Computed values

CCuNSe (space group R3m)
functional: PBEsol+D3(BJ)
me*: 0.48 m_0

FScSe (space group P4/nmm)
functional: TASK
me*: 0.53 m_0

AgCdP2Sc (space group P3m1)
functional: DFT (PBEsol)
remark: doubtful: the gap is so narrow that the bands may be inverted
me*: 0.51 m_0

AsBGe2 (space group I-42d)
functional: r2SCAN meta-GGA
me*: 0.28 m_0

CsScO2 (space group R-3m)
functional: HSE06 hybrid DFT
me*: 0.43 m_0

Hg4Mg2S4SeTe (space group Cm)
functional: r2SCAN meta-GGA
me*: 0.09 m_0

Cs2PdBiSb (space group C2/m), 2 + 2 superlattice
functional: DFT (PBEsol)
me*: 0.23 m_0

YLuH2ClI3 (space group P3m1), 2 + 2 superlattice
functional: optB88-vdW
me*: 1.19 m_0

Ba2BiOSbSr2 (space group I4mm), superlattice, 1/1 stacking
functional: r2SCAN meta-GGA
me*: 0.26 m_0

AlGaSSeTe (space group Cc), superlattice, 1/1 stacking
functional: r2SCAN meta-GGA
remark: doubtful
me*: 0.56 m_0

Cs2LaN4Re (space group I-4)
functional: AM05
me*: 0.58 m_0

BiInO8V2 (space group I-4), superlattice, 1/1 stacking
functional: r2SCAN meta-GGA
me*: 1.38 m_0

ordered AlSb0.5As0.5 (space group Cmmm), superlattice, 1/1 stacking
functional: r2SCAN meta-GGA
remark: doubtful
me*: 0.21 m_0

chalcopyrite As2CdSi
functional: DFT (PBEsol)
me*: 0.05 m_0

BiNbO4 (space group Cmc21)
functional: DFT (PBEsol)
remark: doubtful
me*: 0.77 m_0

Ca2Pb4Se3Te3 (space group Pmmm), superlattice, 1/1 stacking
functional: r2SCAN meta-GGA
me*: 0.22 m_0